Computed values

AuFO15Pt7 (01-11) surface (P3_1, no. 144) by r²SCAN => surface energy 1.49 J/m^2
intermetallic TaNi4Be (116) surface (I4/mmm, no. 139), nonmagnetic calculation by r²SCAN => surface energy 2.45 J/m^2
HgSiSe3 (Pnma), (010) surface by r²SCAN => surface energy 0.29 J/m^2
intermetallic Co3Al4 (0001) surface (R-3m, no. 166) by r²SCAN => surface energy 1.84 J/m^2
Cu17P9Si (211) surface (I-4m2, no. 119) by r²SCAN => surface energy 0.88 J/m^2
Ti2SiC (P63/mmc), (10-12) surface by r2SCAN+rVV10 => surface energy 2.67 J/m^2
Ca3Ge2Ir3Lu3PtSi4 (001) surface (Cm, no. 8) by r²SCAN => surface energy 0.87 J/m^2
KSnCl3 (Pna21), (111) surface by r2SCAN+rVV10 (remark: perhaps lowered by a distortion) => surface energy 0.22 J/m^2